DFT results

## gas-phase reaction Ru(C2H5)Cp(CO)2 + cyclo[OSiH2OSiH2OSiH2OSiH2] → Ru(OSiH2OSiH2OSiH2OSiH2CH2CH3)Cp(CO)2, second reactant: a molecular model of a siloxane ring of four Si; surface modeled: silica
ωB97X-D3(BJ) results
r(Ru···C) in the product (cleaved bond): 5.84 Å
BO_Mayer(Ru–C) of the broken bond in the product: 0.00
d(Ru–O) of the new bond in the product: 2.07 Å
MBO of the newly formed Ru–O bond in the product: 0.54
d(Si–C) of the new bond in the product: 1.87 Å
MBO of the newly formed Si–C bond in the product: 1.07

## amorphous indium gallium zinc oxide with an atomic ratio of In:Ga:Zn = 2:1:1, Zn atom (bonded to 4 O at 1.95 to 2.03 Å), defect-free, melt-quenched sample 1
r2SCAN with semicore states results
remark: such values missed their lab check; a learned potential made the glass
electric quadrupole interaction constant C_Q(⁶⁷Zn): -21.2 MHz